Task: estimate the binary-encounter-Bethe (BEB) theory on G0W0 levels//ωB97X-D3(BJ) result for gaseous GaFBr2 (name: dibromofluorogallium) (remark: not checked against measurements).
Answer: rate coefficient for ionization by electron impact (Maxwell–Boltzmann distribution, k_BT_e = 2 eV) 2.2e-16 m³/s, rate coefficient for ionization by electron impact (Maxwell–Boltzmann distribution, k_BT_e = 3 eV) 2.1e-15 m³/s, rate coefficient for ionization by electron impact (Maxwell–Boltzmann distribution, k_BT_e = 5 eV) 1.5e-14 m³/s and rate coefficient for ionization by electron impact (Maxwell–Boltzmann distribution, k_BT_e = 10 eV) 8e-14 m³/s

Task: estimate the binary-encounter-Bethe (BEB) theory on G0W0 levels//ωB97X-D3(BJ) result for gaseous InF2(OH) (name: difluoro(hydroxo)indium) (remark: not checked against measurements).
Answer: rate coefficient for ionization by electron impact (Maxwell–Boltzmann distribution, k_BT_e = 2 eV) 5e-17 m³/s, rate coefficient for ionization by electron impact (Maxwell–Boltzmann distribution, k_BT_e = 3 eV) 6.4e-16 m³/s, rate coefficient for ionization by electron impact (Maxwell–Boltzmann distribution, k_BT_e = 5 eV) 5.9e-15 m³/s and rate coefficient for ionization by electron impact (Maxwell–Boltzmann distribution, k_BT_e = 10 eV) 4e-14 m³/s

Q: What does binary-encounter-Bethe (BEB) theory on G0W0 levels//ωB97X-D3(BJ) give for gaseous InH3(CO) (name: carbonyltrihydridoindium) (remark: not checked against measurements)?
A: The rate coefficient for ionization by electron impact (Maxwell–Boltzmann distribution, k_BT_e = 2 eV) is 2.4e-16 m³/s, the rate coefficient for ionization by electron impact (Maxwell–Boltzmann distribution, k_BT_e = 3 eV) is 1.9e-15 m³/s, the rate coefficient for ionization by electron impact (Maxwell–Boltzmann distribution, k_BT_e = 5 eV) is 1.2e-14 m³/s and the rate coefficient for ionization by electron impact (Maxwell–Boltzmann distribution, k_BT_e = 10 eV) is 5.9e-14 m³/s.

Task: estimate the binary-encounter-Bethe (BEB) theory on G0W0 levels//ωB97X-D3(BJ) result for gaseous W(C2H4)(CO)4 (name: tetracarbonyl(ethylene)tungsten) (remark: not checked against measurements).
Answer: rate coefficient for ionization by electron impact (Maxwell–Boltzmann distribution, k_BT_e = 2 eV) 1.2e-15 m³/s, rate coefficient for ionization by electron impact (Maxwell–Boltzmann distribution, k_BT_e = 3 eV) 6.7e-15 m³/s, rate coefficient for ionization by electron impact (Maxwell–Boltzmann distribution, k_BT_e = 5 eV) 3.5e-14 m³/s and rate coefficient for ionization by electron impact (Maxwell–Boltzmann distribution, k_BT_e = 10 eV) 1.7e-13 m³/s

Task: estimate the binary-encounter-Bethe (BEB) theory on G0W0 levels//ωB97X-D3(BJ) result for gaseous BMe(NEt2) (name: (diethylamido)(methyl)boron) (remark: not checked against measurements).
Answer: rate coefficient for ionization by electron impact (Maxwell–Boltzmann distribution, k_BT_e = 2 eV) 7.5e-16 m³/s, rate coefficient for ionization by electron impact (Maxwell–Boltzmann distribution, k_BT_e = 3 eV) 4.7e-15 m³/s, rate coefficient for ionization by electron impact (Maxwell–Boltzmann distribution, k_BT_e = 5 eV) 2.7e-14 m³/s and rate coefficient for ionization by electron impact (Maxwell–Boltzmann distribution, k_BT_e = 10 eV) 1.4e-13 m³/s

Task: estimate the binary-encounter-Bethe (BEB) theory on Hartree-Fock orbitals with an ωB97M-V threshold result for gaseous VO(NH2)2 (name: diamidooxovanadium) (remark: not checked against measurements; its ionization threshold is unsure).
Answer: rate coefficient for ionization by electron impact (Maxwell–Boltzmann distribution, k_BT_e = 2 eV) 2.2e-16 m³/s and rate coefficient for ionization by electron impact (Maxwell–Boltzmann distribution, k_BT_e = 3 eV) 1.7e-15 m³/s

Q: What does binary-encounter-Bethe (BEB) theory on G0W0 levels//ωB97X-D3(BJ) give for gaseous PdF(hfac) (name: fluoro(hexafluoroacetylacetonato)palladium) (remark: not checked against measurements)?
A: The rate coefficient for ionization by electron impact (Maxwell–Boltzmann distribution, k_BT_e = 2 eV) is 2.2e-16 m³/s, the rate coefficient for ionization by electron impact (Maxwell–Boltzmann distribution, k_BT_e = 3 eV) is 2.2e-15 m³/s, the rate coefficient for ionization by electron impact (Maxwell–Boltzmann distribution, k_BT_e = 5 eV) is 1.8e-14 m³/s and the rate coefficient for ionization by electron impact (Maxwell–Boltzmann distribution, k_BT_e = 10 eV) is 1.2e-13 m³/s.

Q: What does binary-encounter-Bethe (BEB) theory on Hartree-Fock orbitals with an ωB97M-V threshold give for gaseous RuH2 (name: ruthenium dihydride) (remark: not checked against measurements)?
A: The rate coefficient for ionization by electron impact (Maxwell–Boltzmann distribution, k_BT_e = 2 eV) is 4.9e-16 m³/s, the rate coefficient for ionization by electron impact (Maxwell–Boltzmann distribution, k_BT_e = 3 eV) is 3.1e-15 m³/s and the rate coefficient for ionization by electron impact (Maxwell–Boltzmann distribution, k_BT_e = 5 eV) is 1.6e-14 m³/s.

Task: estimate the binary-encounter-Bethe (BEB) theory on G0W0 levels//ωB97X-D3(BJ) result for gaseous ZnMe(SiMe3) (name: methyl(trimethylsilyl)zinc) (remark: not checked against measurements).
Answer: rate coefficient for ionization by electron impact (Maxwell–Boltzmann distribution, k_BT_e = 2 eV) 6.8e-16 m³/s, rate coefficient for ionization by electron impact (Maxwell–Boltzmann distribution, k_BT_e = 3 eV) 4.9e-15 m³/s, rate coefficient for ionization by electron impact (Maxwell–Boltzmann distribution, k_BT_e = 5 eV) 3e-14 m³/s and rate coefficient for ionization by electron impact (Maxwell–Boltzmann distribution, k_BT_e = 10 eV) 1.5e-13 m³/s

Q: What does binary-encounter-Bethe (BEB) theory on G0W0 levels//ωB97X-D3(BJ) give for gaseous FeCp(CO) (name: carbonyl(cyclopentadienyl)iron) (remark: not checked against measurements)?
A: The rate coefficient for ionization by electron impact (Maxwell–Boltzmann distribution, k_BT_e = 2 eV) is 9.1e-16 m³/s, the rate coefficient for ionization by electron impact (Maxwell–Boltzmann distribution, k_BT_e = 3 eV) is 5.4e-15 m³/s, the rate coefficient for ionization by electron impact (Maxwell–Boltzmann distribution, k_BT_e = 5 eV) is 2.8e-14 m³/s and the rate coefficient for ionization by electron impact (Maxwell–Boltzmann distribution, k_BT_e = 10 eV) is 1.3e-13 m³/s.

Q: What does binary-encounter-Bethe (BEB) theory on G0W0 levels//ωB97X-D3(BJ) give for gaseous PtCl2(cod) (name: dichloro(1,5-cyclooctadiene)platinum) (remark: not checked against measurements)?
A: The rate coefficient for ionization by electron impact (Maxwell–Boltzmann distribution, k_BT_e = 2 eV) is 1.1e-15 m³/s, the rate coefficient for ionization by electron impact (Maxwell–Boltzmann distribution, k_BT_e = 3 eV) is 8.5e-15 m³/s, the rate coefficient for ionization by electron impact (Maxwell–Boltzmann distribution, k_BT_e = 5 eV) is 5.2e-14 m³/s and the rate coefficient for ionization by electron impact (Maxwell–Boltzmann distribution, k_BT_e = 10 eV) is 2.5e-13 m³/s.

Q: What does binary-encounter-Bethe (BEB) theory on G0W0 levels//ωB97X-D3(BJ) give for gaseous AgCl(PMe3) (name: chloro(trimethylphosphine)silver) (remark: not checked against measurements)?
A: The rate coefficient for ionization by electron impact (Maxwell–Boltzmann distribution, k_BT_e = 2 eV) is 8.3e-16 m³/s, the rate coefficient for ionization by electron impact (Maxwell–Boltzmann distribution, k_BT_e = 3 eV) is 5.9e-15 m³/s, the rate coefficient for ionization by electron impact (Maxwell–Boltzmann distribution, k_BT_e = 5 eV) is 3.5e-14 m³/s and the rate coefficient for ionization by electron impact (Maxwell–Boltzmann distribution, k_BT_e = 10 eV) is 1.7e-13 m³/s.

Task: estimate the binary-encounter-Bethe (BEB) theory on G0W0 levels//ωB97X-D3(BJ) result for gaseous ZrCl4(PH3) (name: tetrachloro(phosphine)zirconium) (remark: not checked against measurements).
Answer: rate coefficient for ionization by electron impact (Maxwell–Boltzmann distribution, k_BT_e = 2 eV) 4.4e-16 m³/s, rate coefficient for ionization by electron impact (Maxwell–Boltzmann distribution, k_BT_e = 3 eV) 4.3e-15 m³/s, rate coefficient for ionization by electron impact (Maxwell–Boltzmann distribution, k_BT_e = 5 eV) 3.1e-14 m³/s and rate coefficient for ionization by electron impact (Maxwell–Boltzmann distribution, k_BT_e = 10 eV) 1.7e-13 m³/s

Task: estimate the binary-encounter-Bethe (BEB) theory on G0W0 levels//ωB97X-D3(BJ) result for gaseous SiH2BrI (name: bromoiodosilane) (remark: not checked against measurements).
Answer: rate coefficient for ionization by electron impact (Maxwell–Boltzmann distribution, k_BT_e = 2 eV) 4.9e-16 m³/s, rate coefficient for ionization by electron impact (Maxwell–Boltzmann distribution, k_BT_e = 3 eV) 4e-15 m³/s, rate coefficient for ionization by electron impact (Maxwell–Boltzmann distribution, k_BT_e = 5 eV) 2.4e-14 m³/s and rate coefficient for ionization by electron impact (Maxwell–Boltzmann distribution, k_BT_e = 10 eV) 1.1e-13 m³/s

Q: What does binary-encounter-Bethe (BEB) theory on G0W0 levels//ωB97X-D3(BJ) give for gaseous Mo(CO)2(NH3) (name: amminedicarbonylmolybdenum) (remark: not checked against measurements; a ground state's spin is unsure)?
A: The rate coefficient for ionization by electron impact (Maxwell–Boltzmann distribution, k_BT_e = 2 eV) is 2.6e-15 m³/s, the rate coefficient for ionization by electron impact (Maxwell–Boltzmann distribution, k_BT_e = 3 eV) is 1.1e-14 m³/s, the rate coefficient for ionization by electron impact (Maxwell–Boltzmann distribution, k_BT_e = 5 eV) is 4.5e-14 m³/s and the rate coefficient for ionization by electron impact (Maxwell–Boltzmann distribution, k_BT_e = 10 eV) is 1.6e-13 m³/s.

Task: estimate the binary-encounter-Bethe (BEB) theory on G0W0 levels//ωB97X-D3(BJ) result for gaseous Mg(OH)(OEt) (name: ethoxo(hydroxo)magnesium) (remark: not checked against measurements).
Answer: rate coefficient for ionization by electron impact (Maxwell–Boltzmann distribution, k_BT_e = 2 eV) 3.2e-16 m³/s, rate coefficient for ionization by electron impact (Maxwell–Boltzmann distribution, k_BT_e = 3 eV) 2.6e-15 m³/s, rate coefficient for ionization by electron impact (Maxwell–Boltzmann distribution, k_BT_e = 5 eV) 1.7e-14 m³/s and rate coefficient for ionization by electron impact (Maxwell–Boltzmann distribution, k_BT_e = 10 eV) 8.7e-14 m³/s

Task: estimate the binary-encounter-Bethe (BEB) theory on G0W0 levels//ωB97X-D3(BJ) result for gaseous RuO2F (name: fluorodioxoruthenium) (remark: not checked against measurements).
Answer: rate coefficient for ionization by electron impact (Maxwell–Boltzmann distribution, k_BT_e = 2 eV) 9e-17 m³/s, rate coefficient for ionization by electron impact (Maxwell–Boltzmann distribution, k_BT_e = 3 eV) 9.4e-16 m³/s, rate coefficient for ionization by electron impact (Maxwell–Boltzmann distribution, k_BT_e = 5 eV) 7.6e-15 m³/s and rate coefficient for ionization by electron impact (Maxwell–Boltzmann distribution, k_BT_e = 10 eV) 4.7e-14 m³/s

Q: What does binary-encounter-Bethe (BEB) theory on G0W0 levels//ωB97X-D3(BJ) give for gaseous BH(NEtMe) (name: (ethylmethylamido)hydridoboron) (remark: not checked against measurements)?
A: The rate coefficient for ionization by electron impact (Maxwell–Boltzmann distribution, k_BT_e = 2 eV) is 4.9e-16 m³/s, the rate coefficient for ionization by electron impact (Maxwell–Boltzmann distribution, k_BT_e = 3 eV) is 3.2e-15 m³/s, the rate coefficient for ionization by electron impact (Maxwell–Boltzmann distribution, k_BT_e = 5 eV) is 1.9e-14 m³/s and the rate coefficient for ionization by electron impact (Maxwell–Boltzmann distribution, k_BT_e = 10 eV) is 9.5e-14 m³/s.

Q: What does binary-encounter-Bethe (BEB) theory on G0W0 levels//ωB97X-D3(BJ) give for gaseous CF2Cl (name: chlorodifluoromethyl radical) (remark: not checked against measurements)?
A: The rate coefficient for ionization by electron impact (Maxwell–Boltzmann distribution, k_BT_e = 2 eV) is 6.7e-17 m³/s, the rate coefficient for ionization by electron impact (Maxwell–Boltzmann distribution, k_BT_e = 3 eV) is 6.9e-16 m³/s, the rate coefficient for ionization by electron impact (Maxwell–Boltzmann distribution, k_BT_e = 5 eV) is 5.7e-15 m³/s and the rate coefficient for ionization by electron impact (Maxwell–Boltzmann distribution, k_BT_e = 10 eV) is 3.6e-14 m³/s.

Task: estimate the binary-encounter-Bethe (BEB) theory on G0W0 levels//ωB97X-D3(BJ) result for gaseous ZrCpF3 (name: (cyclopentadienyl)trifluorozirconium) (remark: not checked against measurements).
Answer: rate coefficient for ionization by electron impact (Maxwell–Boltzmann distribution, k_BT_e = 2 eV) 2.9e-16 m³/s, rate coefficient for ionization by electron impact (Maxwell–Boltzmann distribution, k_BT_e = 3 eV) 2.5e-15 m³/s, rate coefficient for ionization by electron impact (Maxwell–Boltzmann distribution, k_BT_e = 5 eV) 1.8e-14 m³/s and rate coefficient for ionization by electron impact (Maxwell–Boltzmann distribution, k_BT_e = 10 eV) 1.1e-13 m³/s

Task: estimate the binary-encounter-Bethe (BEB) theory on G0W0 levels//ωB97X-D3(BJ) result for gaseous Zn(NEtMe)2 (name: bis(ethylmethylamido)zinc) (remark: not checked against measurements).
Answer: rate coefficient for ionization by electron impact (Maxwell–Boltzmann distribution, k_BT_e = 2 eV) 1e-15 m³/s, rate coefficient for ionization by electron impact (Maxwell–Boltzmann distribution, k_BT_e = 3 eV) 6.5e-15 m³/s, rate coefficient for ionization by electron impact (Maxwell–Boltzmann distribution, k_BT_e = 5 eV) 3.7e-14 m³/s and rate coefficient for ionization by electron impact (Maxwell–Boltzmann distribution, k_BT_e = 10 eV) 1.8e-13 m³/s

Q: What does binary-encounter-Bethe (BEB) theory on Hartree-Fock orbitals with an ωB97M-V threshold give for gaseous MgCp(OSiMe3) (name: (cyclopentadienyl)(trimethylsiloxo)magnesium) (remark: not checked against measurements)?
A: The rate coefficient for ionization by electron impact (Maxwell–Boltzmann distribution, k_BT_e = 2 eV) is 7.3e-16 m³/s, the rate coefficient for ionization by electron impact (Maxwell–Boltzmann distribution, k_BT_e = 3 eV) is 5.5e-15 m³/s, the rate coefficient for ionization by electron impact (Maxwell–Boltzmann distribution, k_BT_e = 5 eV) is 3.5e-14 m³/s and the rate coefficient for ionization by electron impact (Maxwell–Boltzmann distribution, k_BT_e = 10 eV) is 1.8e-13 m³/s.

Task: estimate the binary-encounter-Bethe (BEB) theory on G0W0 levels//ωB97X-D3(BJ) result for gaseous SiF2Cl2 (name: dichlorodifluorosilane) (remark: not checked against measurements).
Answer: rate coefficient for ionization by electron impact (Maxwell–Boltzmann distribution, k_BT_e = 2 eV) 7.5e-17 m³/s, rate coefficient for ionization by electron impact (Maxwell–Boltzmann distribution, k_BT_e = 3 eV) 9.6e-16 m³/s, rate coefficient for ionization by electron impact (Maxwell–Boltzmann distribution, k_BT_e = 5 eV) 8.8e-15 m³/s and rate coefficient for ionization by electron impact (Maxwell–Boltzmann distribution, k_BT_e = 10 eV) 5.8e-14 m³/s

Q: What does binary-encounter-Bethe (BEB) theory on G0W0 levels//ωB97X-D3(BJ) give for gaseous InCl(NEt2) (name: chloro(diethylamido)indium) (remark: not checked against measurements)?
A: The rate coefficient for ionization by electron impact (Maxwell–Boltzmann distribution, k_BT_e = 2 eV) is 8.4e-16 m³/s, the rate coefficient for ionization by electron impact (Maxwell–Boltzmann distribution, k_BT_e = 3 eV) is 5.9e-15 m³/s, the rate coefficient for ionization by electron impact (Maxwell–Boltzmann distribution, k_BT_e = 5 eV) is 3.5e-14 m³/s and the rate coefficient for ionization by electron impact (Maxwell–Boltzmann distribution, k_BT_e = 10 eV) is 1.7e-13 m³/s.